Within r2SCAN+SOC, Hf4Zr4MoW3Ir4 in P-43m, No. 215 is found to have an electronic density of states near the Fermi level (within about 0.4 eV) of 0.752 states/eV per atom and a mixing energy relative to HfZrMoIr and HfZrWIr in the F-43m structure of 0.589 meV atom⁻¹.
The (11-20) face of Zr2BTe in P63/mmc, No. 194 (slab thickness = 5.4 Å) was studied in PET-MAD-S 1.6 (machine-learned potential), where its surface energy γ equals 1.89 J/m².
Rb3MoSe4 in I-43m, No. 217 was studied in r²SCAN, where its a-axis length equals 8.291 Å, its D_calc equals 3.894 g cm⁻³, its average nearest-neighbor distance equals 2.755 Å and its avg. distance from Rb to its 4 NNs equals 3.385 Å.
Within LAK, the (11-20) face of MgBe2P2 in P-3m1, No. 164 (slab thickness = 9.1 Å) is found to have a calculated minimum direct band gap of 1.722 eV.
Within GGA-PBEsol, a silver-on-rhodium substitution (Ag_Rh) (site 2 of 5) in MoFeRh14 in P4/mmm, No. 123 (substitution level 1/28) is found to have an electronic density of states near the Fermi level (within about 0.4 eV) of 1.131 states/eV per atom, a spin polarization near the Fermi level of 3.05 %, a total spin moment per cell of 6.1 Bohr magnetons and a maximum atom-resolved spin moment of 2.896 Bohr magnetons.
Within r²SCAN, BaSrZn2Sn2 in P-3m1, No. 164 is found to have an electronic density of states near the Fermi level (within about 0.4 eV) of 0.246 states/eV per atom.
The (11-20) face of SrCoNi2 in R-3m, No. 166 (slab thickness = 8.0 Å) was studied in r²SCAN, where its surface energy γ equals 1.38 J/m².
Within r²SCAN, Au substituting for Zn (5-fold site) in Ba2MgZn3Ga4 in C222 (1 in 9) is found to have an electronic density of states near the Fermi level (within about 0.4 eV) of 0.488 states/eV per atom.
A nanosheet of zirconium(IV) selenide (ZrSe2) in R-3m, No. 166 (4L) was studied in TASK (remark: doubtful), where its electron band mass equals 0.41 m_0.
Within HSE, the (101) face of PtNi8 in I4/mmm, No. 139 (slab thickness = 12.8 Å) (remark: doubtful: the cells may be in different spin or electronic states, so their differences needn't come from the stated change) is found to have a magnetic moment of 0.89 μB/atom.
Within WC, LuCuSrSe3 in Cmcm is found to have a volume per atom of 23.0 Å^3/atom.
Within PET-OMat-S (machine-learned potential), the (101) face of Nb4CrSi3 in I4/mcm, No. 140 (slab thickness = 10.9 Å) is found to have a surface energy γ of 2.27 J/m².